SrRu2IrGa4 (R-3m), neutral Sr interstitial, 32-atom cell, from the pure elements by MS-PBEl (remark: doubtful: it includes the strain energy of another functional's geometry) -> E$_{f}$ 4.0 eV
Mg2SiTe4 (I-42m), neutral Si-on-Te antisite, 56-atom cell, from the pure elements by hybrid DFT (HSE06) (remark: doubtful: it includes the strain energy of another functional's geometry) -> E$_{f}$ 2.7 eV
Rb2AgAsS4 (P-1), neutral Rb vacancy (8-fold site), 32-atom cell, from the pure elements by r²SCAN+D4+SOC (remark: doubtful: it includes the strain energy of another functional's geometry) -> E$_{f}$ 3.9 eV
monoclinic Pd$_{5}$Au$_{2}$Sb (C2/m), neutral O$_{\mathrm{i}}$, 32-atom supercell, elemental reference states by hybrid DFT (HSE06) (remark: doubtful: it includes the strain energy of another functional's geometry) -> E$_{f}$ 1.3 eV